crystal & symmetry & method & remark & mixing enthalpy with respect to Ibam Rb2GeAs2 and Ibam K2GeAs2 [meV/atom] \\
\hline
KRbGeAs2 & Ima2 & SCAN+rVV10 & doubtful: it includes the strain energy of another functional's geometry & 3.763 \\